Simulation summary

- AlAs, palladium diffusing interstitially, zinc-blende, neutral charge state: RPA+ on r²SCAN's orbitals (remark: The lowest form's or the saddle's largest moves, in the smaller cell and then in HSE06, add up to over 0.8 Å, so HSE06's value is less sure) three-dimensional diffusion barrier 0.13 eV
- Ge, hafnium diffusing interstitially, diamond-cubic, 2+ charge state, unpaired electrons: 2: RPA+ on r²SCAN's orbitals (remark: r2SCAN's gap at that k-point is only 0.32 eV in one structure, and the RPA is unsure at small gaps) three-dimensional diffusion barrier 1.63 eV
- Sc2O3 [Ia-3], Na migration by the interstitial mechanism, bixbyite, charge +1: DFT-r2SCAN three-dimensional migration energy 1.57 eV
- LaAlO₃, silver diffusing interstitially, rhombohedral, 2+ charge state, unpaired electrons: 1: DFT-r2SCAN (remark: this method missed its lab check) three-dimensional diffusion barrier 1.87 eV
- CaF₂, oxygen diffusing interstitially, fluorite-type, neutral charge state: CCSD(T) embedded in RPA+ (remark: this method missed its lab check) three-dimensional diffusion barrier 0.66 eV
- SiC, vacancy-assisted diffusion of substitutional nitrogen on silicon sites, 4H, 2- charge state, unpaired electrons: 1: CCSD(T) embedded in RPA+ (remark: The program warned of gap_may_close and lost_moment; The region's orbitals weren't clearly set apart from the rest in both structures, so the two regions may not be alike; this method missed its lab check) ΔE_m for migration in the (0 0 1) plane 6.27 eV
- NiSi [Pnma, no. 62], vacancy-assisted diffusion of substitutional silver on nickel sites, orthorhombic: DFT-r2SCAN three-dimensional migration energy 2.62 eV, highest saddle-point energy for solute jumps 1.23 eV
- SnO₂ [P4₂/mnm, no. 136], arsenic diffusing interstitially, rutile, 3+ charge state: DFT-r2SCAN (remark: r2SCAN's barrier changed by -0.36 eV from the smaller supercell to the larger, so it may not be converged in the cell's size) three-dimensional migration energy 1.67 eV
- GaP [F-43m, no. 216], zinc diffusing interstitially, zinc-blende, 2+ charge state: DFT-HSE06 three-dimensional migration energy 0.66 eV
- Ga₂O₃ [C2/m, no. 12], germanium diffusing interstitially, β-phase, 4+ charge state: DFT-r2SCAN (remark: In r2SCAN a form with the displaced host atom further from the guest, or the host further rearranged, lies up to 0.1 eV below the lowest compact form) migration energy along [0 0 1] 0.88 eV, 3D migration energy E_m (upper bound) 2.57 eV
- La₂O₃, sodium diffusing interstitially, hexagonal, 1+ charge state: RPA+ on r²SCAN's orbitals (remark: this method missed its lab check) ΔE_m for migration in the (0 0 1) plane 1.73 eV
- ZrO2, C migration by the interstitial mechanism, monoclinic, charge -2: CCSD(T) embedded in RPA+ (remark: this method missed its lab check) ΔE_m for migration in the (1 0 0) plane 1.93 eV
- BN [F-43m, no. 216], chlorine diffusing interstitially, zinc-blende, 1+ charge state: DFT-r2SCAN three-dimensional migration energy 2.88 eV
- Y₃Al₅O₁₂ [Ia-3d, no. 230], chlorine diffusing interstitially, garnet, 1- charge state: DFT-r2SCAN (remark: In r2SCAN a form with the displaced host atom further from the guest, or the host further rearranged, lies up to 0.7 eV below the lowest compact form) migration energy along [1 -1 1] 1.09 eV, 3D migration energy E_m (upper bound) 1.21 eV
- AlN, lanthanum diffusing interstitially, wurtzite, 3+ charge state: DFT-HSE06 (remark: In r2SCAN a form with the displaced host atom further from the guest, or the host further rearranged, lies up to 1.0 eV below the lowest compact form; r2SCAN's value in the smaller cell, where this and the later corrections are taken, differs from the larger cell's by 0.29 eV; this method missed its lab check) ΔE_m for migration in the (0 0 1) plane 1.62 eV
- MoS₂, vacancy-assisted diffusion of substitutional oxygen on sulfur sites, bulk 2H, neutral charge state: RPA+ on HSE06's orbitals (remark: At the highest saddle the closed shell isn't the lowest electronic state; If the spin changes on the way, to 2 unpaired electrons, the barrier in r2SCAN could be as low as 2.74 eV; If the spin changes on the way, to 2 unpaired electrons, the barrier in HSE06 could be as low as 2.54 eV; The program warned of gap_may_close; this method missed its lab check) ΔE_m for migration in the (0 0 1) plane 2.92 eV
- InP, silver diffusing interstitially, zinc-blende, 1+ charge state: RPA+ on r²SCAN's orbitals three-dimensional diffusion barrier 0.43 eV
- ZnO [P6₃mc, no. 186], calcium diffusing interstitially, wurtzite, 2+ charge state: DFT-r2SCAN (remark: In r2SCAN a form with the displaced host atom further from the guest, or the host further rearranged, lies up to 0.3 eV below the lowest compact form) ΔE_m for migration in the (0 0 1) plane 0.43 eV, 3D migration energy E_m (upper bound) 0.89 eV
- ZnSe, boron diffusing interstitially, zinc-blende, 1+ charge state: DFT-r2SCAN (remark: this method missed its lab check) three-dimensional diffusion barrier 0.58 eV
- BAs, oxygen diffusing interstitially, zinc-blende, neutral charge state: CCSD(T) embedded in RPA+ (remark: In earlier runs, with structures that HSE06 relaxed itself, its barrier was 2.33 eV, so r2SCAN's may not suit this or the later methods; The region's orbitals weren't clearly set apart from the rest in both structures, so the two regions may not be alike; The program warned of embedding_orbital_count_uncertain; this method missed its lab check) three-dimensional diffusion barrier 2.35 eV
- C [Fd-3m, no. 227], manganese diffusing interstitially, diamond-cubic, 1+ charge state: DFT-HSE06 three-dimensional migration energy 1.95 eV
- Al₂O₃ [R-3c, no. 167], gold diffusing interstitially, corundum, 1- charge state: DFT-r2SCAN (remark: In r2SCAN a form with the displaced host atom further from the guest, or the host further rearranged, lies up to 0.1 eV below the lowest compact form) three-dimensional migration energy 1.20 eV
- ZnTe, Ag migration by the interstitial mechanism, zinc-blende, charge +1: RPA+ on HSE06's orbitals (remark: this method missed its lab check) three-dimensional diffusion barrier 0.23 eV
- GaN, vacancy-assisted diffusion of substitutional aluminum on gallium sites, wurtzite, 3- charge state: DFT-HSE06 (remark: this method missed its lab check) ΔE_m for migration in the (0 0 1) plane 2.28 eV
- HfO₂, tin diffusing interstitially, monoclinic, 4+ charge state: RPA+ on HSE06's orbitals (remark: this method missed its lab check) ΔE_m for migration in the (-1 0 2) plane 2.66 eV
- WSe₂ [P6₃/mmc, no. 194], lanthanum diffusing interstitially, bulk 2H, 3+ charge state: DFT-r2SCAN (remark: r2SCAN's barrier changed by -0.38 eV from the smaller supercell to the larger, so it may not be converged in the cell's size) ΔE_m for migration in the (0 0 1) plane 1.72 eV
- InGaAs2 [P-4m2], Ag migration by the interstitial mechanism, ordered zinc-blende, charge +1: DFT-r2SCAN three-dimensional migration energy 0.32 eV
- CdTe, Sb migration by the interstitial mechanism, zinc-blende, charge +3: DFT-r2SCAN (remark: this method missed its lab check) three-dimensional diffusion barrier 0.51 eV
- Y₂O₃, boron diffusing interstitially, bixbyite, 3+ charge state: DFT-r2SCAN (remark: this method missed its lab check) three-dimensional diffusion barrier 2.25 eV
- YOF [R-3m], Ar migration by the interstitial mechanism, rhombohedral, charge 0: DFT-r2SCAN ΔE_m for migration in the (0 0 1) plane 0.88 eV, 3D migration energy E_m (upper bound) 2.54 eV
- YF3 [Pnma], Mg migration by the interstitial mechanism, orthorhombic, charge +2: DFT-r2SCAN migration energy along [0 1 0] 1.81 eV, 3D migration energy E_m (upper bound) 2.50 eV
- ordered W₀.₅Mo₀.₅ [Fd-3m, no. 227], molybdenum vacancy diffusion, path: the easiest: r²SCAN on a learned potential's paths diffusion barrier 1.59 eV